tetragonal Ru4Zr5Sc (P4/mmm, tetragonal); DFT (PBEsol); DOS within ~0.4 eV of EF: 0.771 states/eV per atom
AlTa4C3 MAX phase; r2SCAN meta-GGA; DOS within ~0.4 eV of EF: 0.299 states/eV per atom
cubic NiRhZrMg (F-43m, cubic), neutral Rh_Zr defect, 32-site supercell; MS0; DOS within ~0.4 eV of EF: 0.648 states/eV per atom
bcc Fe (Im-3m, cubic), Sc_Fe defect, site fraction 1/32; OFR2; DOS within ~0.4 eV of EF: 1.118 states/eV per atom; degree of spin polarisation around EF: -2.65 %; M_tot per cell: 70.59 μ_B; highest spin magnetic moment among all atomic sites: 2.403 μ_B
rhombohedral Al3AuSc2 (R-3m, rhombohedral), Ag_Au defect, site fraction 1/8; HSE06 hybrid DFT; DOS within ~0.4 eV of EF: 0.547 states/eV per atom
hexagonal Ti3Se4 (P63/m, hexagonal), Y_Ti defect, site fraction 1/12; rev-vdW-DF2; DOS within ~0.4 eV of EF: 0.668 states/eV per atom
tetragonal AlNiTa4 (P4/mcc, tetragonal), Ge_Al defect, site fraction 1/4; r2SCAN meta-GGA; DOS within ~0.4 eV of EF: 0.666 states/eV per atom
L12 Ru3Nb (Pm-3m, cubic); rSCAN; DOS within ~0.4 eV of EF: 1.073 states/eV per atom
CaTaAs2 (R-3m), Sr substituting for Ca, 1 in 7; DFT (PBEsol); DOS within ~0.4 eV of EF: 0.433 states/eV per atom
Pt2Al3 (P-3m1), Y substituting for Pt, 1 in 12; r2SCAN+SOC; DOS within ~0.4 eV of EF: 0.194 states/eV per atom
hexagonal Au2YMg (P63/mmc, hexagonal); r2SCAN+rVV10; DOS within ~0.4 eV of EF: 0.501 states/eV per atom
tetragonal NiRuW2 (P4/mmm, tetragonal), Ir_Ru defect, site fraction 1/8; TASK; DOS within ~0.4 eV of EF: 0.527 states/eV per atom
Ti5CuSb3 (P63/mcm), Mo substituting for Ti (8-fold site), 1 in 20; DFT (PBEsol); DOS within ~0.4 eV of EF: 0.734 states/eV per atom
Ni3Si (Pm-3m), Li substituting for Ni, 1 in 24; DFT (PBEsol); DOS within ~0.4 eV of EF: 0.527 states/eV per atom
CrRu5 (Cm), neutral Ru vacancy (site 2 of 5), 36-atom cell; HSE06 hybrid DFT; DOS within ~0.4 eV of EF: 0.703 states/eV per atom
PtIn2 (Fm-3m), Si substituting for Pt, 25% Si; DFT (PBEsol); DOS within ~0.4 eV of EF: 0.302 states/eV per atom
tetragonal Ga2Ti6C (P4/mmm, tetragonal); r2SCAN meta-GGA; DOS within ~0.4 eV of EF: 0.944 states/eV per atom
tetragonal Zn5CuIr2 (I4/mmm, tetragonal), Pd_Ir defect, site fraction 1/8; r2SCAN-L; DOS within ~0.4 eV of EF: 0.348 states/eV per atom
Zr3InC (C2/m), neutral Zr vacancy (14-fold site), 30-atom cell; HSE06 hybrid DFT; DOS within ~0.4 eV of EF: 0.432 states/eV per atom
monoclinic Zr2ScMg3 (C2/m, monoclinic); HSE06 hybrid DFT; DOS within ~0.4 eV of EF: 0.733 states/eV per atom
tetragonal Bi4ZnMgCa2 (I-4m2, tetragonal), neutral O_i defect, 32-site supercell; SG4; DOS within ~0.4 eV of EF: 0.235 states/eV per atom
ZrTiSb2 (P21), neutral Zr-on-Sb antisite (next to 6 Sb, 3 Ti and 4 Zr), 32-atom cell; r2SCAN meta-GGA; DOS within ~0.4 eV of EF: 0.621 states/eV per atom
tetragonal SnCd2SiAs4 (I-42m, tetragonal), neutral Cu_i defect, 32-site supercell; DFT (PBEsol); DOS within ~0.4 eV of EF: 0.149 states/eV per atom
Sb4AsTe7 (P-3m1), Cl substituting for Te (site 4 of 4), 14.3% Cl; DFT-LDA; DOS within ~0.4 eV of EF: 0.364 states/eV per atom
CaLaAgSi3 (Fmmm), Ga substituting for Si (site 1 of 2), 1 in 12; optB88-vdW; DOS within ~0.4 eV of EF: 0.349 states/eV per atom
tetragonal WCo2Si2 (I4/mmm, tetragonal), Mo_W defect, site fraction 1/5; BEEF-vdW; DOS within ~0.4 eV of EF: 0.729 states/eV per atom
MgLa2Ga2 (P4/mbm), Li substituting for Ga, 1 in 12; HSE06 hybrid DFT; DOS within ~0.4 eV of EF: 0.809 states/eV per atom
In3Al2N3As2 (Cm), neutral In vacancy (site 2 of 3), 30-atom cell; HSE06 hybrid DFT; DOS within ~0.4 eV of EF: 0.231 states/eV per atom
Mg3ZrCu4 (R-3m); r2SCAN+SOC; DOS within ~0.4 eV of EF: 0.418 states/eV per atom
YFePd6 (P4/mmm), neutral Fe vacancy, 32-atom cell; HSE06 hybrid DFT; DOS within ~0.4 eV of EF: 0.419 states/eV per atom; degree of spin polarisation around EF: -38.86 %; M_tot per cell: 14.98 μ_B; highest spin magnetic moment among all atomic sites: 3.939 μ_B
cubic Cr3Ge (Pm-3n, cubic), Ni_Ge defect, site fraction 1/8; HISS; DOS within ~0.4 eV of EF: 0.539 states/eV per atom
cubic AuNi3C (Pm-3m, cubic), neutral Ni_Au defect, 35-site supercell; GAM; DOS within ~0.4 eV of EF: 0.895 states/eV per atom; degree of spin polarisation around EF: -17.40 %; M_tot per cell: 2.896 μ_B; highest spin magnetic moment among all atomic sites: 0.840 μ_B